First-principles data

FeIr₃Ga₂ [#123] by WC => electronic density of states near the Fermi level (within about 0.2 eV) 0.488 states/eV per atom, spin polarization near the Fermi level -49.18 %, maximum spin magnetic moment on a single atom 3.043 Bohr magnetons
Sr2ScRuO6 [C2/m] by PBEsol+DMFT => largest local d moment surviving at long times in the paramagnet 2.332 Bohr magnetons, maximum short-time (τ = 0) d-shell moment 2.649 Bohr magnetons
Ba₆Bi₃N₂ [#139], uniaxial strain ε = +2% along [110] by DFT-HSE06 (remark: doubtful: it relaxed to a cell whose proportions differ from the given one's by over 8%) => electronic density of states near the Fermi level (within about 0.4 eV) 0.537 states/eV per atom, E_strained − E_unstrained 1.636 meV/atom, uniaxial stress (tension positive) 0.793 GPa
Au₁₂Bi₃Sb [#42] by TM (remark: doubtful: it includes the strain energy of another functional's geometry) => heat of formation 0.0 eV/atom
Co₅Ti₆ [#71], same cell size and shape as Co₅Al₆ by DFT-HSE06 => electronic density of states near the Fermi level (within about 0.4 eV) 0.666 states/eV per atom
Sc₃As₂S [#164] by DFT-PBEsol => minimum optical phonon frequency ω_min at the Γ point (imaginary modes negative) 123.4 cm-1
AlIn2GaN4 [I-4] by DFT-PBEsol => median optical transition energy E_med 5.902 eV
Bi₂AlS₄I [#12] by DFT-PBEsol => heat of formation -0.7 eV/atom
Fe₇Al₂ [#164], at 2.5 GPa by DFT-r2SCAN => electronic density of states near the Fermi level (within about 0.2 eV) 0.511 states/eV per atom, spin polarization near the Fermi level -29.12 %, maximum spin magnetic moment on a single atom 2.524 Bohr magnetons
InGa₆Sb₇ [#146] by DFT-HSE06 => V/N 30 Å³/atom
B₆As₅Sb [#8], ε_biax = +2% in the (001) plane by GLLB-SC => theoretical band gap E_g 1.0 eV
Fe₆NO [#148] by DFT-PBEsol => polycrystalline shear wave velocity 3.371 km s⁻¹, θ_D from elastic constants 523.7 K
InSeCl [#156] by HSEsol (remark: doubtful) => harmonic average of the effective mass of holes over crystal directions 0.455 m0
Cs2PbBr4 [C2/m] by DFT-HSE06 => mean bond length between the Cs site and its 7 nearest neighbours 3.733 Å
C₅₂H₃₂N₆ [#2], at 1 GPa by HSE06+D3 => theoretical minimum direct band gap 2.357 eV
Ti₂WAl₂ [#12] by DFT-HSE06 => V/N 16 Å³/atom